First-principles data

Q: What does Tersoff (force field) give for tetragonal GeSi5 (I-4m2, tetragonal) ((001)-plane biaxial strain: -2.25%, cell clamped out of plane)?
A: The total energy per atom referenced to zero strain is 14.39 meV per atom and the mean in-plane stress σ_∥ (positive = tensile) is -5.254 GPa.

Q: What does revPBE+D3 give for cuprite cuprous oxide ((111) biaxial strain, ε = +1.2%)?
A: The total energy per atom referenced to zero strain is -0.553 meV per atom and the mean in-plane stress σ_∥ (positive = tensile) is -0.432 GPa.